DFT results

When Mg-site In (In(Mg)) in spinel Mg2VO4 (1 out of 8) is calculated with DFT-PBEsol, the substitution energy is 3.86 eV.